First-principles data

[mTASK] Lu₂Sc₂S₃O₄ [#38]: calculated band gap = 2.96 eV
[DFT-HSE06] MgAg₂SnSSe₃ [#8]: calculated band gap = 1.16 eV